Calculated properties

| Formula | Symmetry | Case | Method | Remark | Result |
|---|---|---|---|---|---|
| gas-phase dissociation TeH(tBu) → Te(tBu) + H | - | - | r2SCAN-D4//ωB97X-D3(BJ) | not checked against measurements | BDE at 0 K 2.69 eV |
| wurtzite GaN | P63mc | interstitial W | DD-RSH-CAM | a lower state may be missing; this method missed its lab check on levels | ZPL energy for hole capture by the +2 charge state 2.00 eV; reorganization energy for hole capture by the q = +2 defect 1.31 eV; PL band maximum ħω_max for radiative capture of a VBM hole in charge state +2 0.69 eV; FWHM at 300 K of the luminescence from hole capture by a centre of charge +2 0.66 eV |
| a-InGaZnO$_4$ at a low density of 5.53 g/cm³ | - | 24 In atoms, defect-free, quenched sample 5 | r2SCAN with semicore states | such values missed their lab check, which had only other elements; a learned potential made the glass | mean absolute C_Q(¹¹⁵In) (all sites) 218 MHz; average absolute nuclear quadrupole coupling constant (C_Q) of ¹¹⁵In for the 12 sites with 5-fold oxygen coordination 242 MHz; average absolute nuclear quadrupole coupling constant (C_Q) of ¹¹⁵In for the 11 sites with 6-fold oxygen coordination 186 MHz |
| gaseous Y(dmae)3 | - | dmae: 2-dimethylaminoethoxo | PBE0-D3(BJ) | - | dipole moment 3.15 D; E$_{HOMO}$ -6.24 eV; calculated HOMO/LUMO gap, ΔE$_H$-L 5.91 eV; E$_{ZPE}$ 1137.6 kJ/mol; S°(298 K) 671 J/(mol K); strongest IR band position (harmonic) 2969 1/cm |
| H/Ge(001)-(2×1), H-covered everywhere but the reaction site | - | reaction H2S(g) → SH* + H* (dissociative adsorption) at the two atoms of one dimer (bare Ge and bare Ge), 2.56 nm² cell | r2SCAN+rVV10 | - | d_S-Ge (new bond, final state) 2.25 Å; d_H-Ge (new bond, final state) 1.54 Å |
| Al$_3$Hf | I4/mmm, no. 139 | V$_{Al}$ defect, site of multiplicity 4 and symmetry -4m2, D022 structure | RPBE + dilute-defect thermodynamics | the same calculation in r2SCAN missed its lab check on diffusion in compounds | effective defect formation energy E$_f$,eff from the local Arrhenius slope of concentration at 300 °C, stoichiometric compound 2.38 eV; effective formation energy at 300 °C with 0.2 at.% excess Al 2.87 eV; effective formation energy at 300 °C with 0.2 at.% excess Hf 2.14 eV |
| Ni-terminated δ-Ni$_2$Si(100) with As substituted for one Si atom 3.5 Å below the surface | - | axes b < a < c | RPBE on rescaled rev-vdW-DF2 geometries | the same calculation in rev-vdW-DF2 missed its lab check on pure metals; the clean slab may be magnetic | reaction energy of As-for-Si substitution by AsH$_3$ gas, with 3/2 H$_2$(g) and solid Si as by-products 0.73 eV |
| bilayer-stepped 4H-SiC(0001), otherwise H-saturated | - | reaction F* + H* → HF(g) (recombinative desorption) at an atom of a step's edge and the lower terrace's nearest (C-F and Si-H), 2.62 nm² cell | transition-state theory on rev-vdW-DF2//r2SCAN+rVV10 | r2SCAN+rVV10 missed its lab check on barriers | decadic logarithm of the kinetic constant for passing over the barrier, k in s⁻¹, at 1100 °C 5.6; decadic logarithm of the kinetic constant for passing over the barrier, k in s⁻¹, at 1350 °C 7.0; decadic logarithm of the kinetic constant for passing over the barrier, k in s⁻¹, at 1600 °C 8.0 |
| elementary step AlH(N(CH$_3$)$_3$)* → Al(N(CH$_3$)$_3$)* + H* over Pt(111) | - | - | harmonic transition-state theory on RPBE//rev-vdW-DF2 | a pose with a barely broken bond is lower; the saddle is mainly another motion than the bond's breaking | log10 k$_{fwd}$ (s⁻¹) at 200 °C 12.3; log10 k$_{fwd}$ (s⁻¹) at 300 °C 12.3; log10 k$_{fwd}$ (s⁻¹) at 400 °C 12.4 |
| pristine p(2×2)-reconstructed Si(100) with buckled dimers | - | N atom (bonded to 2 H and C, and to Si of the surface) of intact adsorbed MeNH2, coverage 0.85 per nm² | HSE06 ΔSCF on r2SCAN+rVV10 geometries | not checked against measurements | core-level N 1s binding-energy shift (relative to N bonded to 2 H and C in gaseous MeNH2) 1.51 eV |
| [Ni(C$_3$H$_4$N$_2$)(H$_2$O)$_5$]2+ (solvent: water) | - | octahedral, triplet, ligand bound by 1 ring N, protonated at ring N; ligand, in any protonation state: imidazole | ωB97M-V/SMD//B3LYP-D4 with no outer waters | - | q$_{IAO}$(Ni) 1.39 e; intrinsic atomic orbital charge on the imidazole ligand 0.15 e; IAO charge per coordinated H2O (avg.) 0.09 e; intrinsic atomic orbital (IAO) charge of the most positive hydrogen 0.434 e; Ni spin population 1.77 |
| Σ15 (5-12)[11-2] symmetric tilt grain boundary in fluorite CoSi2 | - | - | r2SCAN | a lower structure may exist | min. Co-Co interatomic distance, d$_{min}$ 2.60 Å; minimum Co-Si internuclear distance 2.13 Å; min. Si-Si interatomic distance, d$_{min}$ 2.26 Å |